DFT results

r2SCAN meta-GGA predicts that Na1 Sb1 Sr1 (P-62m) has a density of 4.03 g/cc, a ΔE vs. competing phases of -75 meV atom⁻¹ and a cohesive energy E<sub>c</sub> of 2.84 eV per atom. r²SCAN+rVV10, from the optical spectrum gives C2 O2 Pd3 (P-31m) an intraband plasma energy ħω_p of 3.78 eV.